MACE-MPA-0 (machine-learned potential) predicts that ZrRu2Sn (space group Fm-3m) (+1% biaxial strain in the (001) plane) (remark: without LO-TO splitting) has a highest optical phonon frequency at Γ of 210 cm-1.